{"formula": "Ta4Nb5", "sg": "P-3m1, #164", "xc": "HSE06", "volume [Å³/atom]": 17.9}